{"compound": "Ag3W on amorphous Al2O3", "method": "DFT-r2SCAN", "remark": "a learned potential made the glass", "metal work function after separation from the dielectric [eV]": 4.11, "ideal work of separation with unrelaxed surfaces [J m-2]": 0.674}
{"compound": "CoRh on top of amorphous Al2O3", "method": "DFT-r2SCAN", "remark": "a learned potential made the glass", "metal work function after separation from the dielectric [eV]": 4.72, "ideal work of separation with unrelaxed surfaces [J m-2]": 1.63}